Simulation summary

r2SCAN+rVV10 predicts that CuMg₂InS₄ (I-42m) has a net spin moment of 0.00 μB/atom.

r2SCAN+rVV10 predicts that BaAg₃Zn₂ (Cmcm) has a net spin moment of 0.00 μB/atom.